{"formula": "SrBeTiPb₂", "sg": "P4/nmm, no. 129", "xc": "GGA-PBEsol", "remark": "doubtful", "net magnetization [μB/atom]": 0.3}
{"formula": "Ca₂TiCrO₆", "sg": "P4/mmm, no. 123", "case": "at 12 GPa", "xc": "r²SCAN", "net magnetization [μB/atom]": 0.2}